DFT results

[r2SCAN] In on P's site near the interface of pseudomorphic In0.5Ga0.5As on InP(001), 8.1 Å into the InP from interface 1, at a site bonded to 4 In (remark: one site in one model; one charge is only metastable; not converged with the cell's size; the same calculation in HSE06 missed its lab check): transition level above valence band of In0.5Ga0.5As (+2/+1) = -0.30 eV
[TASK] an O vacancy with 2 N in place of 2 O beside it near the interface of Al2O3 on As-terminated In0.5Ga0.5As(001), 1.0 Å into the amorphous Al2O3 from interface 1, the upper As-terminated (001) face of In0.5Ga0.5As against Al2O3 (remark: one site in one model; one charge is only metastable; the glass itself may hold the carrier; includes a wider rearrangement of the stack; its depth differs with its charge; the same calculation in HSE06 missed its lab check): transition level above valence band of In0.5Ga0.5As (0/-2) = 1.31 eV